Calculated properties

PBE0-D3(BJ) on r²SCAN+rVV10 geometries run on organosilicate glass (SiCOH) in porous form (methyl:Si = 2:3, cell formula Si27C18O45H54), reaction Si-CH3 + HBr → Si-Br + CH4 of one molecule with one Si-CH3 bond, attack on Si bonded to 3 O and 1 C, cleaving one 1.84 Å bond to C that carries 3 H and 1 Si, at 110°, 111° and 111° to that bond, site chosen for low product energy (remark: not checked against measurements; the glass is a bond-switching model) finished: energy of the pre-reaction complex relative to the gas-phase molecule and the bare glass = -0.26 eV
PBE0-D3(BJ)//ωB97X-D3(BJ) run on protolytic elimination of HI from Ti(OH)3I + H2O to form Ti(OH)4 in the gas phase (remark: the same calculation in ωB97M-V missed its lab check on activation energies; the saddle lies below the separated products) finished: enthalpy of activation at 298 K (singlet pathway, from separated reactants) = 5.9 kJ/mol
r²SCAN+rVV10 run on Nb(110) clean surface, reaction H2O → OH* + H* (dissociative adsorption), cell cross-section 1.23 nm² parallel to the surface (remark: not checked against measurements) finished: adsorption energy before reaction (negative if bound) = -0.85 eV, energy change on going from the separated reactants to the product = -3.30 eV
RPBE//r²SCAN+rVV10 run on rearranged fluorinated wurtzite ZnO(10-10) with surface F, after 1.5 O/nm² are each replaced by 2 F, reaction O(surface) + 2 HF(g) → 2 F(surface) + H2O(g), simulation cell with a 1.34 nm² cross-section parallel to the surface (remark: not checked against measurements; a rebuilt layer, which a real surface needn't reach) finished: average ΔE of reaction over the coverage range from zero to the present coverage = 0.13 eV, mean ΔE_rxn from 0.7 nm⁻² up to this coverage = 0.67 eV
TASK on r²SCAN geometries run on MgZnO2 (Pmc2₁) with 6.25% Al substitution for Mg (1.3×10²¹ cm⁻³), ordered alloy supercell, periodic charge-neutral doping, pristine r2SCAN lattice constants, SOC not included (remark: not checked against measurements) finished: free-electron count per dopant = 1
r²SCAN run on TaN (P-62m), Br migration by the interstitial mechanism, at rest Br takes a site of N and pushes that atom out, at the highest saddle for diffusion along [001], Br next to 5 Ta and 6 N, host N displaced off the lattice sites (remark: rough, from a coarse k-mesh) finished: trace of the relaxation volume tensor = 26.0 Å³
PBEsol on r²SCAN geometries run on nickel monoaluminide (Pm-3m), vacancy-mediated migration of Si, starting from Si_Ni + V_Ni, lowest-energy pair with Si moved to the Al site (remark: not checked against measurements; the host rearranges differently round the pair and the lone vacancy) finished: E_b(solute–vacancy), with E_b > 0 for attraction = 0.16 eV
r²SCAN on r²SCAN+rVV10 geometries run on hydroxylated (111) surface of bixbyite-type In2O3 with a bridging OH coverage of 3.4 nm⁻², adsorbed product of the step O-H* + Si2Cl6 → O-Si(SiCl3)Cl2* + HCl (SiCl3 = trichlorosilyl), surface coverage 0.56 nm⁻² (remark: the product may have lower forms) finished: ΔVL on adsorption with respect to the adsorbate-free substrate = 1.09 eV
HSE06 run on interstitial-type In defect near the boundary of non-crystalline HfO2 on non-crystalline InGaZn4O7, 6.0 Å into the amorphous HfO2 from interface 1, bonded to 6 O at charge +3, bonded to 1 Hf + 3 O at charge +1 (remark: one site in one model) finished: total spin moment in charge state +3 = 0.00 Bohr magnetons, nearest-neighbour distance of the In atom (In–O), q = +3 = 2.027 angstrom, IAO-based partial atomic charge on In at total charge +3 = 1.11 e
r²SCAN+rVV10 run on AlN(10-10) with NH2 and H coadsorbed one per site on all first-layer Al and N atoms respectively, band of the symmetric N-H stretch of weakly hydrogen-bonded NH2 bonded to Hf (one mode per cell) at the reacting site before the step N-H* + N-Hf(NH2)3* → (N)2Hf(NH2)2* + NH3 (earlier: HfCl4 binds at N-H and loses Cl as HCl, then NH3 replaces the grafted group's Cl with NH2, releasing HCl (three times)), cell covering 0.9 square nanometres finished: average bond length for the stretching mode = 1.015 angstrom, Cartesian harmonic force constant k coupling the two atoms along their bond = 40.6 eV/Å², hydrogen-to-nitrogen distance in the hydrogen bond = 2.43 angstrom
LAK on r²SCAN geometries run on In-doped CdTe (F-43m, 2.3×10²⁰ cm⁻³, 1.56% of Cd sites substituted), ordered neutral dopants, r2SCAN+rVV10 lattice parameters of the pristine host, spin-orbit coupling neglected (remark: not checked against measurements; its carriers are neither clearly free nor bound) finished: lowest majority-spin CBM sublevel shift (doped minus undoped) = -0.098 eV, spectral weight of the lowest level arising from conduction-band-edge splitting in the majority-spin channel = 87 %, 2nd-lowest majority-spin CBM sublevel shift (doped minus undoped) = 0.409 eV, spectral weight of the second-lowest level into which the conduction band edge splits, majority spin = 12 %
ωB97X-D3(BJ) run on the gas-phase protolysis Rh(acac)(cod) + (CH3)2NNH2 → Rh(CH3N(CH3)NH)(cod) + Hacac, Hacac: acetylacetone (enol), acac: acetylacetonate, cod: 1,5-cyclooctadiene finished: length of the new rhodium–nitrogen bond in the first reaction product = 2.01 angstrom, MBO of the newly formed Rh–N bond in product 1 = 1.10, q_Hirshfeld(Rh) in product 1 = 0.27 e, length of the newly formed H–O bond in the second product = 1.01 angstrom, H-O Mayer BO (bond formed, product 2) = 0.86
HSE06//r²SCAN+rVV10 run on α-quartz SiO2(0001) with 9.7 F per nm², after replacing 0.7 O per nm² by 2 F each, removal of one surface atom as SiF4(g), 1.44 nm² cell (remark: not checked against measurements; an upper bound) finished: removal energy of the most easily removed site found, with surface species providing any ligands = 2.35 eV
HSE06 run on magnesium oxide, Nb-for-Mg substitution, charge +2, spin 1/2, about D4h symmetry, nucleus: O with 6 Mg at 2.05 to 2.12 Å, 4.7 Å from the atom with the most spin, mean of 8 alike finished: smallest-magnitude principal value of the ¹⁷O hyperfine tensor = -0.44 MHz, oxygen-17 hyperfine interaction tensor eigenvalue with the middle absolute value = -0.46 MHz, ¹⁷O HFC principal value A_ii (greatest in magnitude) = -1.16 MHz, core-polarization contribution to the ¹⁷O isotropic hyperfine coupling constant = 0.10 MHz
PBEsol ΔSCF on r²SCAN geometries run on cadmium telluride, P-for-Te substitution, charge -1, atom: Cd with 1 P at 2.51 Å and 3 Te at 2.90 Å, 2.5 Å from the defect (remark: such values missed their lab check, which had only other elements) finished: Cd 3d core-level shift relative to the perfect crystal = -0.50 eV
r²SCAN ΔSCF on r²SCAN+rVV10 geometries run on bare (10-10) face of beta-Si3N4, surface N atom (bonded to 3 Si; 2.0 Å below the adsorbate-free surface's top heavy atom; N-Si 1.72 to 1.75 Å) beside reacted InMe3 (split into CH3In (on N) and 2 × CH3 (on Si)), surface coverage 0.76 nm⁻² (remark: its lab check passed, but had no case like this; other products may be lower) finished: N 1s core ionization energy (relative to the vacuum level of the surface with no adsorbate, calibrated using one experimental peak) = 402.77 eV, N 1s binding energy shift relative to the substrate peak = -0.74 eV, N 1s initial-state shift vs. the substrate line = -0.69 eV, relaxation contribution to the N 1s chemical shift with respect to the substrate peak = -0.05 eV
PBEsol ΔSCF on r²SCAN+rVV10 geometries run on hydroxylated monoclinic HfO2(-111), with 2.3 terminal OH and 2.3 bridging OH per nm², O atom (bonded to C, and to Hf of the surface; one of 2 alike) of intact adsorbed Cr(CO)6, coverage 0.76 per nm² (remark: not checked against measurements; a bond of the surface opens) finished: chemical shift ΔE_b of the oxygen 1s binding energy relative to oxygen bonded to carbon in Cr(CO)6 vapour = -1.76 eV
r²SCAN+rVV10 run on aniline adsorbed on bare α-Al2O3(1-102), molecularly adsorbed at 0.82 per nm² finished: q_ads (Bader, net) = 0.00 e, ΔE_vac on adsorption = -0.77 eV
LAK on r²SCAN geometries run on amorphous In-Ga-Zn oxide (In:Ga:Zn = 5:1:3), In atom (bonded to 5 O; to 4 O without the defect; 3.64 Å from the defect) at an O vacancy (charge 0; the missing O was bonded to 4 In; nearest metals In at 1.8 Å, In at 1.9 Å, In at 1.9 Å, In at 3.6 Å and In at 3.7 Å) (remark: such values missed their lab check, which had only other elements; a learned potential made the glass; the sign means little, as η is near 1) finished: C_Q (e²qQ/h) of ¹¹⁵In = 198 MHz
rev-vdW-DF2 run on Si(100)-(2×1), with one H on each dimer atom, band of the bend of CH bonded to two C and Hf (mixed with the C-C stretch of CH bonded to two C and Hf; the 2nd highest in wavenumber of 6 such; 3 modes per cell) at the reacting site after the step Si-H* + Hf(MeCp)2Me(OMe) → Si-Hf(MeCp)2(OMe)* + CH4, 1.2 nm² cell (remark: not checked against measurements; the product may have lower forms) finished: IR intensity per cell with the field normal to the surface = 0.5 km/mol
harmonic transition-state theory on RPBE//rev-vdW-DF2 run on reaction Si2Cl6* → 2 SiCl3* on Si-terminated CoSi2(111) precovered with 2.7 (EtCp) per nm², 1.49 nm² of surface per periodic cell (remark: only an estimate, as no saddle converged; may be too fast, as any rise to the separated fragments isn't counted; the reactant is unbound in this method, so this means little) finished: log10(k_f/s⁻¹) at 200 °C = -10.7, log10(k_f/s⁻¹) at 300 °C = -6.3, log10(k_f/s⁻¹) at 400 °C = -3.2
rev-vdW-DF2 run on the transition state for diffusion of S into the Ta(110) surface, 1.6 S atoms/nm², between its most stable site up to 2.15 Å deep and that 2.15 to 4.3 Å deep (remark: the saddle leads to a state with a displaced host atom) finished: maximum relaxation distance of any host atom = 0.78 angstrom, deformation energy E_def of the host lattice = 3.49 eV
HSE06 on r²SCAN geometries run on In-Ga-Zn oxide (amorphous, 1:1:2 metal atomic ratio), O atom (bonded to 1 In, 1 Ga and 1 Zn; 3.41 Å from the defect) at an O vacancy holding two H (charge +2; as one H on metal and a hydroxyl; the missing O was bonded to 1 Ga and 2 Zn; nearest metals Ga at 1.9 Å, Zn at 2.0 Å, Zn at 2.5 Å, Ga at 3.3 Å and Zn at 3.4 Å) (remark: such values missed their lab check; a learned potential made the glass; the sign means little, as η is near 1) finished: oxygen-17 quadrupolar coupling C_Q = -4.81 MHz
r²SCAN run on vanadium aluminum carbide (P6_3/mmc), MAX phase, relaxed shear along [2-1-10] on (0001) finished: E_strain at shear strain γ = 15.8% = 119.9 meV/atom, E_strain at shear strain γ = 17.5% = 138.7 meV/atom